orthorhombic Ba2GeO4 (Ama2); HSE06; theoretical bandgap: 5.29 eV
HfAs (Cmcm), (001) surface, 17.5 Å film; r²SCAN+SOC; theoretical bandgap: 0.00 eV
Nb5Al3, film with its surfaces parallel to the (101) planes, about 11 Å thick, with Ta for the outermost Nb; LDA; theoretical bandgap: 0.00 eV
KCd2F5 (Immm); HISS; theoretical bandgap: 6.53 eV
InGa3TeSe3 (Cm); LDA; theoretical bandgap: 0.41 eV
monoclinic BaNi3P2 (C2/m), (100) surface plane, 13.2 Å film; MS-B86bl; theoretical bandgap: 0.00 eV
orthorhombic MgB4 (Pnma), (001) surface plane, 11.1 Å film; HSE06; theoretical bandgap: 0.00 eV
tetragonal Sr2OPo (P4/nmm); r2SCAN; theoretical bandgap: 2.26 eV
hexagonal CaAgBi (P63mc), (10-10) surface plane, 8.3 Å film; LDA; theoretical bandgap: 0.00 eV
tetragonal Hf2CN (P4/nmm), (110) surface plane, 9.1 Å film; HSE06; theoretical bandgap: 0.00 eV
tetragonal ordered NaIn0.5Ga0.5Se2 (I-4), (100) surface plane, 10.1 Å film; HSE06; theoretical bandgap: 2.45 eV
orthorhombic Y3RhPd2In2Sn (Amm2); OFR2; theoretical bandgap: 0.00 eV
Ca5S4Se (C2/m), (100) surface, 11.6 Å film; HSE06; theoretical bandgap: 1.74 eV
monoclinic YHOS (P21/m), (010) surface plane, 3.9 Å film; HSE06; theoretical bandgap: 4.16 eV
BeZnS2, (11-20) film, about 7 Å thick ({110} on the underlying cubic axes); HSE06; theoretical bandgap: 4.18 eV
anti-PbCl2-type Rb2Te, (110) surface plane, 9.4 Å film; HSE06; theoretical bandgap: 2.22 eV [experiment: bulk Rb2Te (phase not stated): band gap = 3.3 eV]